Simulation summary

| Compound | Case | Functional | Remark | Solute segregation energy to the lowest-energy site from a substitutional site in bulk Mo (negative if bound) [eV] |
|---|---|---|---|---|
| Mo Σ7 (321)[-111] symmetric tilt GB (bcc) containing Zn | one solute atom per 0.93 nm² | GGA-PBEsol | the same calculation in r2SCAN missed its lab check | -0.63 |